[PBE] Li9Al4 in P-1, (100) surface, 8.7 Å film: density of states within about 0.2 eV of the Fermi level = 0.436 states/eV per atom